First-principles data

At the transition-state theory on HSE06-D3(BJ)//r²SCAN+rVV10 level, the reaction O-H* + SiH2(NEt2)2 → O-SiH2(NEt2)* + HNEt2 (SiH2(NEt2)2 = bis(diethylamino)silane) on methyl-terminated amorphous SiO2 with residual OH (2.8 Si-CH3 and 1.4 OH per nm²), a model of SiOCH (1.45 nm² supercell, gas pressure 10 Pa) (remark: r2SCAN+rVV10 missed its lab check on sticking probabilities; a higher saddle may lie on the way; one patch of a glass that a learned potential made; the slab may have a lower form) shows a Arrhenius activation energy of the reaction from the adsorbed state (250 °C) of 0.51 eV, a log10 of the rate constant of the reaction from the adsorbed state in s⁻¹ (250 °C) of 7.2, a log10 of the reverse rate constant in s⁻¹ (250 °C) of 6.9 and a log10 of the reaction probability per collision (250 °C) of -2.8.
At the RPBE//r²SCAN+rVV10 level, the reaction Hf(CH3)2* + F* + CH4(g) → Hf(CH3)3* + HF(g) at a top Hf atom (originally bonded to 6 F) on amorphous-phase HfOF2 (surface area of 1.39 nm² per cell) (remark: not checked against measurements; one site of one small amorphous model) shows a reaction energy of the ligand's uptake of 2.16 eV.
At the DD-PBE0 level, interstitial O in amorphous In-Ga oxide (In:Ga = 1:1) (at a site where it rests at charge 0 as a peroxide ion, with O bonded to Ga at 1.91 Å, In at 2.34 Å, and O bonded to In at 2.13 Å, In at 2.28 Å) (remark: a learned potential made the glass; not checked against measurements, and a related check on crystals missed; a single hole may be bound too weakly; one site in one model; includes a lasting rearrangement of the glass) shows an effective correlation energy U of -0.52 eV.
At the r²SCAN+rVV10 level, an O vacancy near the interface of HfO2/SiO2 on Si(001) (1.1 Å into the amorphous HfO2 from interface 2, the first interface of SiO2 with HfO2, total charge 0, reaction: the O vacancy + H2 → 2 H on its cations) (remark: one path at one site in one model; the start was held apart, and is no minimum; the H2 is bound to the site; not checked against measurements) shows an energy of the initial state relative to the neutral site alone and H2 in the gas of 0.63 eV.
According to B2GP-PLYP-D3(BJ)//ωB97X-D3(BJ), gaseous OsO2 (name: osmium dioxide) (remark: not checked against measurements) has an adiabatic ionization energy of 9.78 eV, a vertical electron affinity of 2.56 eV and an adiabatic electron affinity of 2.82 eV.
At the r²SCAN ΔSCF on r²SCAN+rVV10 geometries level, a C atom (bonded to 3 H and N; one of 4 alike) of gaseous bis(1-dimethylamino-2-methyl-2-propoxo)nickel (Ni(dmamp)2) (isolated gas-phase molecule) (remark: its lab check passed, but lacked some of these elements) shows a core-level C 1s binding energy (from the vacuum level, calibrated to one measured line) of 291.01 eV, a core-level C 1s binding-energy shift (relative to C bonded to 4 H in gaseous CH4) of 0.17 eV, an initial-state part of the C 1s shift (relative to C bonded to 4 H in gaseous CH4) of 1.13 eV and a final-state (screening) part of the C 1s shift (relative to C bonded to 4 H in gaseous CH4) of -0.96 eV.
According to ωB97M(2)//PBE0-D3(BJ), the gas-phase reaction TaCl2(OiPr)3 → TaCl2(OiPr)2 + OiPr (remark: not checked against measurements) has a bond dissociation enthalpy at 298 K of 440.6 kJ/mol.
At the rev-vdW-DF2 level, the reaction Al(N(CH3)2)2(iPr-amd)* → Al(N(CH3)2)(iPr-amd)* + N(CH3)2* on Al/Co-terminated CoAl(110) (iPr-amd: N,N'-diisopropylacetamidinate) (remark: this method missed its lab check) shows an activation barrier from the adsorbed reactant of 0.54 eV and an energy of the transition state relative to the gas-phase reactant of -1.44 eV.
According to r²SCAN ΔSCF on r²SCAN+rVV10 geometries, a surface Ru atom (bonded to 9 Ru, and to C of the adsorbate; 1.2 Å below the adsorbate-free surface's top heavy atom; one of 3 alike) beside reacted hexafluorobutadiene (split into F (on Ru) and C4F5 (on O and Ru)) on Ru(0001) with one hcp-bound O atom per four top-layer Ru atoms (2×2 periodicity) (0.99 nm⁻² coverage) (remark: its lab check passed, but had no case like this; other products may be lower) has a core-level Ru 3d5/2 binding energy (from the Fermi level, calibrated to one measured line) of 279.86 eV, a core-level Ru 3d5/2 binding-energy shift (relative to the substrate's own line) of -0.13 eV, an initial-state part of the Ru 3d5/2 shift (relative to the substrate's own line) of -0.20 eV and a final-state (screening) part of the Ru 3d5/2 shift (relative to the substrate's own line) of 0.07 eV.
At the rev-vdW-DF2 level, an ordered monolayer of the phosphonic acid C6H7O3P (R-PO(OH)2 → RPO3H* + ½ H2, R = phenyl) on clean W(110) (grafting density 4.04 molecules/nm², 2 per simulation cell) (remark: this kind of calculation missed its lab check) shows a monolayer thickness (from the uncoated surface's top atom to the molecules', not counting H) of 7.3 Å.
According to r²SCAN+rVV10, a slab model of the monoclinic Hf0.5Zr0.5O2 (-111) surface (P21/c, free-standing, 3 cation layers) (alternating Hf and Zr planes, bare surfaces) (remark: not checked against measurements) has a spacing between cation layers 1 and 2 (counted from the surface, mean of both faces) of 3.165 Å.
According to HSE06, a Ti-on-Si substitution (Ti_{Si}) in β-silicon nitride (P63/m, #176) (defect charge -2, total spin 1, approximate point group Cs) has a net spin on all the N atoms of 0.31 electrons, a net spin on all the Si atoms of 0.22 electrons and a net spin on all the Ti atoms of 1.47 electrons.
At the LAK level, ZrAl3-type Pd3In (I4/mmm, #139) (DFT-r2SCAN optimised crystal structure) shows a ballistic conductance per area (across the (001) plane) of 0.247 ×10¹⁵ S/m², a ballistic conductance per area (across the (100) plane) of 0.280 ×10¹⁵ S/m², a ballistic conductance per area (across the (110) plane) of 0.274 ×10¹⁵ S/m², a ballistic conductance per area (across the (101) plane) of 0.275 ×10¹⁵ S/m² and a ballistic conductance per area (across the (111) plane) of 0.277 ×10¹⁵ S/m².
At the PBE0-D3(BJ)/SMD//B3LYP-D4 with no outer waters level, the formation of [Ti(C6H4O2)2(H2O)2] from [Ti(C6H4O2)(OH)2(H2O)2] and C6H6O2 in aqueous solution with release of 2 H2O (ligand, in any protonation state: catecholate) (remark: not checked against measurements, and ωB97M-V/SMD's mean absolute error on binding constants is 8.1 log units) shows a log10 of the equilibrium constant at 25 °C of 2.9.
According to ωB97M-V/C-PCM//B3LYP-D4, the wet chemical oxidation of the Si-Ge bond in SiGe (cluster model SiHF2-GeH3) by aqueous H2O2 (3 additional explicit water molecules, 1 M etchant, stepwise oxidation) (remark: this method missed its lab check) has a Gibbs energy of the reactant complex relative to the separated reactants (25 °C) of 24.3 kJ/mol, a Gibbs energy of the first transition state relative to the separated reactants (Si-O forms and H transfer, 25 °C) of 37.7 kJ/mol, a Gibbs energy of the intermediate relative to the separated reactants (adduct, 25 °C) of 40.5 kJ/mol, a Gibbs energy of the second transition state relative to the separated reactants (Ge-O forms, Si-Ge breaks, O-O breaks and H transfer, 25 °C) of 67.7 kJ/mol and a Gibbs energy of the product complex relative to the separated reactants (25 °C) of -442.1 kJ/mol.
At the optB88-vdW//rev-vdW-DF2 level, SiH2F2* → SiHF2* + H* on the Si/Ti-terminated C54-TiSi2(131) surface (lattice parameters a < b < c) (remark: the same calculation in rev-vdW-DF2 missed its lab check) shows an activation barrier from the adsorbed reactant of 0.01 eV and an energy of the transition state relative to the gas-phase reactant of -1.18 eV.
At the r²SCAN + Boltzmann transport with a constant relaxation time level, cubic Laves phase TaBe2 (DFT-r2SCAN optimised crystal structure) (remark: this method missed its lab check on Hall coefficients for a constant mean free path; the mean Hall coefficient's sign depends on the scattering that is assumed) shows an ordinary weak-field Hall coefficient at 295 K (negative if electron-like) of 0.082 ×10⁻¹⁰ m³/C.
At the HSE06 on r²SCAN geometries level, an O atom (bonded to 1 In and 2 Ga; 3.67 Å from the defect) at interstitial H (charge -1; as a hydroxyl; nearest metals Ga at 2.4 Å, Ga at 2.5 Å, Zn at 2.5 Å, Zn at 2.7 Å and In at 2.9 Å) in amorphous InGaZnO4 of low density (5.53 g/cm³) (remark: such values missed their lab check; a learned potential made the glass; metals trap two of the electrons, and in HSE06 such forms are almost never as stable as charge +1; includes a lasting rearrangement of the glass) shows a quadrupole coupling C_Q of ¹⁷O of 5.75 MHz.
According to r²SCAN, an In atom (neighbours O at 2.13, 2.16, 2.28, 2.29 and 2.39 Å; nearest metal Ga at 3.21 Å; 1.94 Å from the defect) with the most spin in its sphere at an O vacancy (charge +1; the missing O was bonded to 3 In and 1 Ga; nearest metals In at 1.9 Å, In at 2.0 Å, Ga at 2.4 Å, In at 2.8 Å and Zn at 3.3 Å) in amorphous In-Ga-Zn oxide (In:Ga:Zn = 2:1:1) (remark: a learned potential made the glass; it may ionize in a larger cell; this form is never the stable one in HSE06) has a net s spin on the atom (in its PAW sphere) of 0.127 electrons, a net p spin on the atom (in its PAW sphere) of 0.061 electrons and a net d spin on the atom (in its PAW sphere) of 0.002 electrons.
According to PBEsol on r²SCAN geometries, Ti diffusion by exchange with a vacancy in dimolybdenum nitride (I41/amd, #141) (replacing molybdenum, with a molybdenum-site vacancy as its partner) (remark: not checked against measurements; the host's order may not be its lowest; the perfect host can distort, which makes this less sure; may not be converged with the cell's size) has a solute-vacancy binding energy (positive if they attract) of -0.22 eV.
According to transition-state theory on r²SCAN+rVV10 (no better than guessing on published processes), the initial uptake of bis(ethylbenzene)molybdenum after the inhibitor acetic acid (100 Pa; a layer with a one-molecule gap in each cell wherever it stays) on bare Mo(110) versus amorphous SiO2 with 4.1 OH per nm² (precursor at 10 Pa) (remark: this method missed its lab check on sticking probabilities; first steps on ideal surfaces, not a film's selectivity; one patch of a glass that a learned potential made; the slab has a lower form; this approach missed its lab check on selectivity; uptake on SiO2 is rough) has a log10 of the uptake rate on Mo(110) over that on SiO2 (150 °C) of 21.0.
At the HSE06 level, an O vacancy with added N near the interface of amorphous Al2O3 on amorphous InGaZnO4 (6.4 Å into the amorphous InGaZnO4 from interface 1) (remark: one site in one model; the passivant doesn't stay bonded at the defect) shows a net spin moment (charge state +4) of 1 μB, a length of the N atom's shortest bond, to O (charge state +4) of 1.133 Å, an intrinsic atomic orbital (IAO) charge of the N atom (charge state +4) of 0.12 e and a largest Hirshfeld spin of one atom, on N (charge state +4) of 0.52 μB.
At the scalar-relativistic LDA level, a two-atom system of uncharged N and Br in free space (different orbitals for different spins, lowest state found) (remark: unlike r2SCAN's) shows a net number of unpaired spins (0.15 Å apart) of 0.00, a net number of unpaired spins (0.4 Å apart) of 2 and a net number of unpaired spins (0.6 Å apart) of 0.00.
According to HSE06//r²SCAN+rVV10, the initially bare rutile TiO2(110) surface at HF coverage of 7.8 nm⁻² (surface area of 1.15 nm² per cell) (remark: a rebuilt layer, which a real surface needn't reach; sensitive to the slab's thickness) has a shift of the vacuum level from the unmodified surface (against the potential deep in the slab) of 0.02 eV.